1. bixbyite scandium oxide, Ar interstitial defect (Ar_i): r2SCAN (remark: the guest may have taken a host atom's site) nearest-neighbour Ar–Sc distance, charge state +2 2.43 angstrom